Computed values

With WC, we obtain for trigonal MgPd3Ag2 [P-3m1] (remark: doubtful: it includes the strain energy of another functional's geometry) a formation energy per atom of -0.3 eV/atom.